Computed values

1. rhombohedral CNNbTi [R3m], at a pressure of 7.5 GPa: r2SCAN meta-GGA (remark: without LO-TO splitting) highest-frequency Γ mode without LO–TO splitting 683 1/cm
2. tetragonal CuP2Sn [I-42d]: GGA-PBEsol lowest ω_opt(Γ) (< 0 if imaginary) 84.51 1/cm